First-principles data

Q: What does PBEsol give for a neutral Sr vacancy in BaSrTi2O6 (R3m) (40-atom cell)?
A: The average outward relaxation of the first-neighbor shell around the defect is 0.086 angstrom and the maximum atomic displacement in the host lattice is 0.105 angstrom.